First-principles data

Formula  System  Theory  Average distance between the defect N and its 3 neighbouring Al atoms in a supercell of 72 lattice sites sampled at a single k-point [Å]  net integrated spin magnetization [μ_B]
AlN (aluminum nitride)  Sc–N defect pair (Sc(Al)–Nᵢ), defect charge -3, Cs point symmetry  r²SCAN  1.943  0